Simulation summary

Crystal & System & Method & Remark & Projection of the CBM state onto Cl [%] & Difference in conduction band edge energy between spin channels (minority minus majority) [eV] \\
\hline
Cl-doped 2H-WS$_2$ (P63/mmc) with 2.08% of S sites substituted (7.7×10²⁰ cm⁻³) & bulk van der Waals crystal, ordered neutral dopants, lattice fixed at undoped-host r2SCAN+rVV10 values, 3m site, without spin-orbit coupling & LAK on r2SCAN+rVV10 geometries & not checked against measurements; another form is close in energy, and other methods may prefer it; its carriers are neither clearly free nor bound & 1.5 & 0.052 \\